| Formula | Symmetry | Case | Theory | Calculated smallest direct gap [eV] | Energy relative to the unstrained cell [meV/atom] | Mean in-plane stress, positive in tension [GPa] |
|---|---|---|---|---|---|---|
| LiVTe2 (lithium vanadium telluride) | P6_3/mmc, #194 | -1% biaxial strain in the (0001) plane | B1WC | 1.150 | 1.992 | -1.358 |